{"compound": "Co3Ni4", "space_group": "C2/m", "method": "PET-OMat-S (machine-learned potential)", "remark": "without LO-TO splitting", "highest Γ-point phonon frequency [cm⁻¹]": 260}
{"compound": "LiAlS₂ (lithium aluminum disulfide)", "space_group": "R3m", "method": "HSE06", "computed VBM–CBM gap [eV]": 3.30}
{"compound": "ZnPb₄SeTe₄", "space_group": "I4/mmm", "method": "SCAN+rVV10", "electron effective mass [m₀]": 0.23}
{"compound": "Hf3ZrC2", "space_group": "C2/m", "method": "AM05", "remark": "doubtful: it includes the strain energy of another functional's geometry", "formation energy [eV/atom]": -0.70}
{"compound": "CdZn5STe3Se2", "space_group": "Pm", "method": "PET-OMat-S (machine-learned potential)", "compression modulus [GPa]": 47}
{"compound": "In₈Rh₄Ni₂SrBa", "space_group": "P2/m", "method": "PET-OMat-S (machine-learned potential)", "formation energy [eV/atom]": -0.30}
{"compound": "MgBa₂SO₆", "space_group": "Fm3̄m", "method": "GW (G0W0@PBE)", "computed lowest direct band-gap energy E_dir [eV]": 3.457}
{"compound": "HgCl₂ (mercuric chloride)", "space_group": "Fm3̄m", "method": "rev-vdW-DF2", "DOS within ~0.2 eV of E_F [states/eV per atom]": 0.241, "mean Fermi speed [10⁵ m/s]": 1.833}